## MgSnZn2O4 in Imm2
SevenNet-0+D3(BJ) (machine-learned potential) results
average volume per atom: 15.0 A^3/atom

## S5 Se1 Sn2 Ti1 in Cm
PET-OMat-S+D3(BJ) (machine-learned potential) results
average volume per atom: 21.7 A^3/atom